DFT results

Task: estimate the r2SCAN+rVV10 result for a free-standing (101) film of 8 cation layers cut from polar orthorhombic (Pca21) Hf0.5Zr0.5O2 (polar axis c, Hf and Zr in alternate planes, 1×2 cell, with 3 × (F⁻ added on the positive face and O replaced by F on the negative face) per 74 Å² cell) (remark: not checked against measurements).
Answer: change from the bulk in the spacing between cation layers 7 and 8 (counted from the polarization's positive face) -7.0 %